Calculated properties

YSc4Ni5 (space group P4/mmm) by r2SCAN meta-GGA => lattice constant a 3.198 Å, lattice constant c 15.91 Å, density 5.737 g/cm³, mean distance to the nearest neighbour 2.728 Å, mean distance from Y to its 14 nearest neighbours 3.064 Å
LaZnSn (space group P63/mmc), Ba substituting for La (site 1 of 2), 1 in 12 by r2SCAN meta-GGA => lattice constant a 4.591 Å, lattice constant c 17.55 Å, mean distance from the doped site to its 12 nearest neighbours 3.646 Å, change in volume per atom 1.489 %
LaAg2Al2 (space group Cmme), Pt substituting for Ag (4-fold site), 1 in 12 by r2SCAN meta-GGA => lattice constant a 6.268 Å, lattice constant b 6.322 Å, lattice constant c 10.71 Å, mean distance from the doped site to its 4 nearest neighbours 2.507 Å, change in volume per atom -0.667 %
orthorhombic calcium aluminum oxide (Ca2Al2O5) (space group Ima2), Ag on the Al site (Ag_Al) (4-fold site), 1 in 8 by r2SCAN meta-GGA => lattice constant a 14.86 Å, lattice constant b 5.335 Å, lattice constant c 5.221 Å, mean distance from the doped site to its 4 nearest neighbours 2.081 Å, change in volume per atom 1.908 %